First-principles data

r2SCAN molecular dynamics run on bare (100) face of Si with tilted dimers in p(2×2) periodicity, recoil ejection of Si from the surface, outermost silicon atom, bonded to 3 Si neighbors in the surface, launched outward along the normal with 8.431 eV, 1.18 nm² surface cell at 0 K, one trajectory finished: ΔE_pot(t = 7.19 fs) = 0.77 eV, ΔE_pot(t = 15.01 fs) = 2.44 eV, ΔE_pot(t = 22.51 fs) = 3.86 eV, ΔE_pot(t = 33.24 fs) = 5.04 eV, ΔE_pot(t = 45.96 fs) = 5.69 eV, ΔE_pot(t = 60.44 fs) = 6.04 eV
r2SCAN molecular dynamics run on pristine W(100), one impact of a neutral 15 eV He atom, incidence: normal, impact parameters: 1.87 Å and 1.94 Å (two first-layer W atoms), slab temperature: 0 K, depth origin: topmost host atom, positive downward (remark: one trajectory, not a mean) finished: ΔE_pot(t = 79.4 fs) = 0.83 eV